Simulation summary

OH-terminated α-cristobalite SiO2(101) with 4.9 OH nm⁻² as single silanols, reaction O-AlEt2* + N2O → O-AlEt(OEt)* + N2 (oxidant's insertion; following O-H* + AlEt3 → O-AlEt2* + C2H6; the grafted Al is bonded to one O and one OH of the surface), 1.63 nm² supercell by HSE06-D3(BJ)//r2SCAN+rVV10 (remark: not checked against measurements) → initial-state adsorption energy ΔE_ads (negative if energetically favourable) -0.25 eV, reaction energy from separated reactants to separated products -3.91 eV, reaction energy from separated reactants to separated products at the most favorable site found -4.01 eV, E(adsorbed products before desorption) − E(separated reactants) -4.06 eV, energy cost of releasing the product molecule from the surface into the gas phase 0.15 eV